Calculated properties

| Crystal | Space group | System | Functional | Remark | Result |
|---|---|---|---|---|---|
| Si0.5Ge0.5(100)-2×1 with 1 ML of H (one on every dimer atom) | - | C atom (in C6H18N3Zr; bonded to 3 H and N; one of 6 alike) of the adsorbed product of the step Si-H* + Zr(NMe2)4 → Si-Zr(NMe2)3* + HNMe2, coverage = 0.82/nm2 | r2SCAN on r2SCAN+rVV10 geometries | one random arrangement of the alloy; the product may have lower forms | Bader charge of C (ground state) 0.41 e; Bader charge of C (with the core hole, counting its charge) -0.76 e; adsorbate's gain of Bader electrons with the core hole (which overstates the charge transfer) 0.16; range of the initial-state C 1s shifts over the like atoms (highest less lowest) 0.25 eV |
| hydroxylated monoclinic HfO2(-111), with 2.3 terminal OH and 2.3 bridging OH per nm² | - | C atom (in C6H16HfN2; bonded to 3 H and N; C-N 1.47 Å) of the adsorbed product of the step O-H* + O-Hf(NEtMe)3* → (O)2Hf(NEtMe)2* + HNEtMe (earlier: Hf(NEtMe)4 binds at O-H and loses NEtMe as HNEtMe), coverage 0.76 per nm² | r2SCAN on r2SCAN+rVV10 geometries | the product may have lower forms | Bader charge of C (ground state) 0.33 e; Bader charge of C (with the core hole, counting its charge) -0.78 e; adsorbate's gain of Bader electrons with the core hole (which overstates the charge transfer) 0.15 |
| hydroxyl-terminated α-Al2O3(0001) at a bridging OH coverage of 15.3 nm⁻² | - | C atom (in a molecule with no bond to the surface; bonded to 3 H and C; one of 2 alike) of intact adsorbed iPrOH, coverage = 0.73/nm2 | r2SCAN on r2SCAN+rVV10 geometries | - | Bader charge of C (ground state) 0.01 e; Bader charge of C (with the core hole, counting its charge) -1.10 e; adsorbate's gain of Bader electrons with the core hole (which overstates the charge transfer) 0.06; range of the initial-state C 1s shifts over the like atoms (highest less lowest) 0.06 eV |
| trimethylsilylated α-cristobalite SiO2(101) (2.4 OSiMe3/nm², 2.4 OH/nm²) | - | C atom (in C2HF3O2; bonded to 2 O and C, and to C of the surface) of reacted CF3COOH (turned into C3H4F3O2 (with CH3 from the slab, on Si)), coverage = 0.61/nm2 | r2SCAN on r2SCAN+rVV10 geometries | one of several forms of this termination; other products may be lower | Bader charge of C (ground state) 1.13 e; Bader charge of C (with the core hole, counting its charge) 0.04 e; adsorbate's gain of Bader electrons with the core hole (which overstates the charge transfer) 0.59 |
| clean (110) surface of molybdenum | - | C atom (bonded to 3 H and O) of intact adsorbed SiMe3(OMe), coverage = 0.89/nm2 | r2SCAN on r2SCAN+rVV10 geometries | - | Bader charge of C (ground state) 0.40 e; Bader charge of C (with the core hole, counting its charge) -0.64 e; adsorbate's gain of Bader electrons with the core hole (which overstates the charge transfer) 0.46 |
| pristine RuAl(110) | - | C atom (bonded to 2 H and 2 C; one of 2 alike) of intact adsorbed BuSH, coverage = 1.00/nm2 | r2SCAN on r2SCAN+rVV10 geometries | at best metastable, as a reacted form is lower | Bader charge of C (ground state) 0.07 e |
| H-covered Si(100)-p(2×1) with all dimers doubly occupied (one H per dimer Si) | - | C atom (in C8H11O2Si; bonded to 2 C and Si) of the adsorbed product of the step Si-H* + SiPh(OMe)3 → Si-SiPh(OMe)2* + MeOH, coverage = 0.85/nm2 | r2SCAN on r2SCAN+rVV10 geometries | the product may have lower forms | Bader charge of C (ground state) -0.62 e; Bader charge of C (with the core hole, counting its charge) -1.49 e; adsorbate's gain of Bader electrons with the core hole (which overstates the charge transfer) 0.45 |
| clean (0001) surface of ruthenium | - | C atom (bonded to 2 H and 2 C; one of 2 alike) of intact adsorbed BuNH2, coverage = 0.99/nm2 | r2SCAN on r2SCAN+rVV10 geometries | - | Bader charge of C (ground state) 0.08 e; Bader charge of C (with the core hole, counting its charge) -1.08 e; adsorbate's gain of Bader electrons with the core hole (which overstates the charge transfer) 0.39; range of the initial-state C 1s shifts over the like atoms (highest less lowest) 0.20 eV |
| p(2×2)-O/Ir(111) (0.25 ML, fcc hollow) | - | C atom (bonded to 3 H and Si; C-Si 1.91 Å) of intact adsorbed SiMe3(NHSiMe3), coverage = 0.98/nm2 | r2SCAN on r2SCAN+rVV10 geometries | - | Bader charge of C (ground state) -0.72 e; Bader charge of C (with the core hole, counting its charge) -1.43 e; adsorbate's gain of Bader electrons with the core hole (which overstates the charge transfer) 0.40 |
| gaseous triethoxyphosphine (P(OEt)3) | - | C atom (bonded to 2 H, O and C; one of 3 alike), isolated gas-phase molecule | r2SCAN on r2SCAN+rVV10 geometries | - | Bader charge of C (ground state) 0.51 e; Bader charge of C (with the core hole, counting its charge) -0.57 e; range of the initial-state C 1s shifts over the like atoms (highest less lowest) 0.18 eV |
| hydroxylated monoclinic ZrO2 (-111) facet with 4.5 μ-OH groups per nm² | - | C atom (bonded to 3 H and C) of intact adsorbed acetic acid, coverage = 0.75/nm2 | r2SCAN on r2SCAN+rVV10 geometries | at best metastable, as a reacted form is lower; a bond of the surface opens | Bader charge of C (ground state) -0.02 e; Bader charge of C (with the core hole, counting its charge) -1.14 e; adsorbate's gain of Bader electrons with the core hole (which overstates the charge transfer) 0.11 |
| pristine TiN(100) | - | C atom (bonded to H and 2 N) of intact adsorbed imidazole, coverage = 0.86/nm2 | r2SCAN on r2SCAN+rVV10 geometries | - | Bader charge of C (ground state) 1.03 e |
| gaseous ethylenediamine | - | C atom (bonded to 2 H, N and C; one of 2 alike), isolated molecule | r2SCAN on r2SCAN+rVV10 geometries | - | Bader charge of C (ground state) 0.40 e; Bader charge of C (with the core hole, counting its charge) -0.75 e; range of the initial-state C 1s shifts over the like atoms (highest less lowest) 0.09 eV |
| clean (111) surface of rhodium | - | C atom (in C4H9S; bonded to 2 H and 2 C; one of 2 alike) of reacted BuSH (split into C4H9S (on Rh) and H (on Rh)), coverage = 1.01/nm2 | r2SCAN on r2SCAN+rVV10 geometries | other products may be lower | Bader charge of C (ground state) 0.03 e; Bader charge of C (with the core hole, counting its charge) -1.08 e; adsorbate's gain of Bader electrons with the core hole (which overstates the charge transfer) 0.43; range of the initial-state C 1s shifts over the like atoms (highest less lowest) 0.31 eV |
| gaseous vinyltrimethylsilane (SiMe3(vinyl)) | - | C atom (bonded to 3 H and Si; one of 3 alike), isolated gas-phase molecule | r2SCAN on r2SCAN+rVV10 geometries | - | Bader charge of C (ground state) -0.72 e; Bader charge of C (with the core hole, counting its charge) -1.40 e |
| 4H-silicon carbide | P63mc, #186 | Ta interstitial (Ta_i), polytype 4H, total charge Q = +1 | r2SCAN meta-GGA | - | Bader charge of C (one atom 2.1 Å from the defect's centre) -2.45 e; Bader charge of C (mean over 2 atoms 2.2 Å from the defect's centre) -2.58 e; Bader charge of Si (one atom 2.3 Å from the defect's centre, the lower in value of 2 sorts there) 2.31 e; Bader charge of Si (mean over 2 atoms 2.3 Å from the defect's centre, the higher in value of 2 sorts there) 2.51 e; Bader charge of C (mean over 2 atoms 2.4 Å from the defect's centre) -2.62 e; Bader charge of C (one atom 2.5 Å from the defect's centre) -2.63 e |
| Fe (iron) | Im-3m, #229 | C_i diffusion, FM, at the highest saddle point for 3D diffusion, C coordinated by 4 Fe | RPBE | - | Bader charge of C -0.99 e; Bader volume of C 8.4 Å³; magnetic moment of C 0.14 μB; change in total magnetic moment from the perfect crystal -0.7 μB |
| bare NiSi(010), in the setting Pnma, whose b is the shortest axis | - | C atom (in C3H9Si; bonded to 3 H and Si; one of 3 alike) of reacted SiMe3F (split into C3H9Si (on Si) and F (on Si)), coverage 0.89 per nm² | r2SCAN on r2SCAN+rVV10 geometries | the thin slab distorts; the surface is metastable, as it has a lower form; other products may be lower | Bader charge of C (ground state) -0.69 e; Bader charge of C (with the core hole, counting its charge) -1.44 e; adsorbate's gain of Bader electrons with the core hole (which overstates the charge transfer) 0.74; range of the initial-state C 1s shifts over the like atoms (highest less lowest) 0.16 eV |
| β-silicon nitride | - | H–C complex (H_i–C_N), charge 0, on the N site with 3 Si at 1.73 to 1.74 Å, atom: C with 1 H at 1.11 Å and 3 Si at 1.82 Å, part of the defect | r2SCAN meta-GGA | - | Bader charge of C (ground state) -2.15 e |
| hydroxyl-terminated beta-Ga2O3 (010) surface carrying 5.8 OH/nm² at terminal sites and 5.8 OH/nm² at bridging sites | - | C atom (in C9H24HfN3; bonded to 2 H, N and C; one of 3 alike) of the adsorbed product of the step O-H* + Hf(NEtMe)4 → O-Hf(NEtMe)3* + HNEtMe, coverage = 0.73/nm2 | r2SCAN on r2SCAN+rVV10 geometries | the product may have lower forms | Bader charge of C (ground state) 0.41 e; Bader charge of C (with the core hole, counting its charge) -0.73 e; adsorbate's gain of Bader electrons with the core hole (which overstates the charge transfer) 0.10; range of the initial-state C 1s shifts over the like atoms (highest less lowest) 0.37 eV |
| gaseous propane (C3H8) | - | C atom (bonded to 2 H and 2 C), isolated molecule | r2SCAN on r2SCAN+rVV10 geometries | - | Bader charge of C (ground state) 0.03 e; Bader charge of C (with the core hole, counting its charge) -1.10 e |
| clean (0001) surface of cobalt | - | C atom (in C6H5S; bonded to H and 2 C, and to Co of the surface; C-C 1.43 to 1.44 Å, C-surface Co 2.04 Å; one of 2 alike) of reacted PhSH (split into C6H5S (on Co) and H (on Co)), coverage = 1.19/nm2 | r2SCAN on r2SCAN+rVV10 geometries | other products may be lower | Bader charge of C (ground state) -0.10 e; Bader charge of C (with the core hole, counting its charge) -1.26 e; adsorbate's gain of Bader electrons with the core hole (which overstates the charge transfer) 0.89 |
| diamond(111), with one H on each top C atom | - | surface C atom (bonded to 4 C; 0.5 Å below the surface's top heavy atom; one of 16 alike) | r2SCAN on r2SCAN+rVV10 geometries | - | Bader charge of C (ground state) 0.03 e; Bader charge of C (with the core hole, counting its charge) -1.01 e |
| bare NiAl(110) | - | C atom (bonded to 3 H and O) of intact adsorbed MeOH, coverage 1.08 per nm² | r2SCAN on r2SCAN+rVV10 geometries | - | Bader charge of C (ground state) 0.41 e; Bader charge of C (with the core hole, counting its charge) -0.69 e; adsorbate's gain of Bader electrons with the core hole (which overstates the charge transfer) 0.47 |
| Al | Fm-3m | cleavage through a sheet of interstitial C in the (111) plane, 3.63 C per nm² or 1 per 4 primitive cells of the plane, neutral cell, cut between atomic planes 2.30 Å apart, with C in the crystal before cleaving | r2SCAN meta-GGA | - | Bader charge of C -3.43 e; shortest C-Al distance 2.062 Å; expansion normal to the sheet 0.12 Å |
| clean amorphous InGaZnO4 surface | - | C atom (in C6H15InN; bonded to 2 H, C and In) of reacted (3-dimethylaminopropyl)dimethylindium (split into C6H15InN (on O) and CH3 (on In)), coverage = 0.86/nm2 | r2SCAN on r2SCAN+rVV10 geometries | one small patch, and a learned potential made the glass; other products may be lower | Bader charge of C (ground state) -0.34 e; Bader charge of C (with the core hole, counting its charge) -1.16 e; adsorbate's gain of Bader electrons with the core hole (which overstates the charge transfer) 0.12 |